RPBE gives C diffusion along the Σ3 (110) twist grain boundary in bcc Mo (remark: the same calculation in r2SCAN missed its lab check) a Q along [1-12] (formation + migration) of 1.79 eV, a Q along [1-1-1] (formation + migration) of 1.94 eV, an activation energy in the easiest direction minus the bulk value of 0.54 eV and an Ea,gb(min) − Ea,bulk + ΔE_seg of -0.62 eV.
RPBE predicts that Au migration along the Σ5 (210)[001] symmetric tilt grain boundary in fcc Rh (remark: the same calculation in r2SCAN missed its lab check) has a Q along [001] (formation + migration) of 2.34 eV, a Q along [1-20] (formation + migration) of 2.49 eV, an activation energy in the easiest direction minus the bulk value of -0.85 eV and an Ea,gb(min) − Ea,bulk + ΔE_seg of -1.57 eV.
PBEsol predicts that Al diffusion in bulk hcp Ru (remark: the same calculation in r2SCAN missed its lab check) has an activation energy of diffusion, Ea, with any defect formation energy included of 5.04 eV.
RPBE predicts that Si diffusion along the Σ5 (001) twist grain boundary in fcc Ir (remark: the same calculation in r2SCAN missed its lab check) has a Q along [310] (formation + migration) of 1.96 eV and a Q along [-130] (formation + migration) of 1.96 eV.